Task: estimate the r2SCAN meta-GGA result for an O atom (bonded to 3 In and 1 Zn; 3.50 Å from the defect) at an O vacancy holding two H (charge +2; as one H on metal and a hydroxyl; the missing O was bonded to 2 In and 1 Ga; nearest metals Ga at 1.9 Å, In at 2.0 Å, In at 2.3 Å, Ga at 3.3 Å and Zn at 3.6 Å) in amorphous phase of InGaZnO$_{4}$ (3 K/ps quench) (remark: such values missed their lab check; a learned potential made the glass; the sign means little, as η is near 1).
Answer: ¹⁷O quadrupole coupling C_Q (eQV_zz/h) 2.64 MHz and asymmetry parameter η of the electric field gradient tensor 0.91